Calculated properties

[ωB97M-V//r²SCAN+rVV10] hydroxylated α-Al2O3(0001), with 15.3 bridging OH per nm², reaction O-H* + Mn(iPr-amd)2 → O-Mn(iPr-amd)* + HiPr-amd (first ligand exchange; iPr-amd = N,N'-diisopropylacetamidinato), 1.37 nm² cell (remark: r2SCAN+rVV10 missed its lab check on barriers): maximum uphill energy along the full pathway through desorption, from any state to any later one = 1.23 eV
[HSE] interstitial H near the orthorhombic Hf0.5Zr0.5O2(100)/amorphous Al2O3 interface, 0.2 Å inside o-Hf0.5Zr0.5O2 from interface #2, 1 O neighbours at charge +1, 1 Al neighbours at charge -1 (remark: one site in one model; the H stays a proton, with its electrons on the stack's own atoms): total spin magnetic moment (q = 0) = 1 Bohr magnetons, nearest-neighbor distance of the H atom, to O, charge state 0 = 1.022 Å, Q(H) from IAO analysis, charge state 0 = 0.26 e, largest Hirshfeld atomic magnetic moment, on Zr, in charge state 0 = 0.53 Bohr magnetons